DFT results

crystal	case	theory	remark	result
surface reaction Mo(C6H6)2* → Mo(C6H6)* + C6H6* over Si-terminated tetragonal MoSi2(112) pre-covered by 6.1 Cl atoms per square nanometre	cell cross-section 1.65 nm^2	harmonic transition-state theory on RPBE//rev-vdW-DF2	the barrier may be too high, as the path starts above the reactants' lowest state; the surface itself rearranges; the layer rearranges into a higher form than its reference, and a lower one may exist; the search may have missed a lower arrangement of the layer; may include a further rebuilding of the surface; only an estimate, as no saddle converged; may be too fast, as any rise to the separated fragments isn't counted	log₁₀ of the reaction probability per gas-surface collision at 300 °C, without blocking by the layer -35.1
reaction Mo((CH3)3CN)2Cl2* → Mo((CH3)3CN)Cl2* + (CH3)3CN* on Mo(110) precovered with 24.0 B per nm²	cell cross-section 1.75 nm^2	harmonic transition-state theory on r²SCAN+rVV10//rev-vdW-DF2	the same calculation in rev-vdW-DF2 missed its lab check on clean surfaces' barriers; the barrier may be far too high, as the path may not begin at the reactant's lowest pose; the search may have missed a lower arrangement of the layer; may be too fast, as any rise to the separated fragments isn't counted	log₁₀ of the surface reaction probability per collision from the gas phase at 300 °C 0.0
reaction Ru(CH2CHCHCH2)(PhEt)* → Ru(PhEt)* + CH2CHCHCH2* on Ru(10-15) precovered with 1.2 PhEt per nm²	1.69 nm² cell, PhEt: ethylbenzene	harmonic transition-state theory on RPBE//rev-vdW-DF2	the barrier may be too high, as the path starts above the reactants' lowest state; the saddle has no imaginary mode on a rigid slab; may be too fast, as any rise to the separated fragments isn't counted	log₁₀ of the reaction probability per gas-surface collision at 300 °C, without blocking by the layer 0.0
reaction Ir(C2H4)2(acac)* → Ir(C2H4)2* + acac* on Ir(211) precovered with 1.6 acac per nm²	1.82 nm² cell, acac: acetylacetonate	harmonic transition-state theory on RPBE//rev-vdW-DF2	the layer has a lower arrangement that the search missed; the layer rearranges into a higher form than its reference, and a lower one may exist; the search may have missed a lower arrangement of the layer; DFT didn't follow the whole path; may be too fast, as any rise to the separated fragments isn't counted	log₁₀ of the reaction probability per gas-surface collision at 300 °C, without blocking by the layer -16.9